DFT results

| Formula | Space group | System | Functional | Remark | Isotropic ³⁹K hyperfine coupling a [MHz] | b for ³⁹K (A∥ = a + 2b) [MHz] |
|---|---|---|---|---|---|---|
| alpha-quartz SiO2 | P3221 | C on O's site next to interstitial K, charge 0, spin 1/2, about C1 symmetry, nucleus: K with 8 O at 2.48 to 3.01 Å, part of the defect, 4.96 Å from the atom with the most spin | r2SCAN on HSE06 geometries | the isotropic part lacks core polarization | -0.06 | 0.03 |